the transition state of the gas-phase reaction HN(CH3)2 + cyclo[CH2SiH2CH2SiH2] → CH3N(CH3)SiH2CH2SiH2CH3, singlet path; second reactant: a molecular model of a carbosilane ring of two Si; surface modeled: a low-k organosilicate
functional: ωB97X-D3(BJ)
bond-forming Si···N distance: 1.89 Å
Mayer bond index for the forming Si-N bond: 0.69